Simulation summary

Pd₂SiGeSe₆ (Cm)
functional: HSE06
threshold energy for strong absorption (10 per micrometer): 2.413 eV
reflectance at 589 nm: 31.55 %
n at 589 nm: 3.561
extinction coefficient at 589 nm: 0.077
n at 193 nm: 2.279
extinction coefficient at 193 nm: 1.744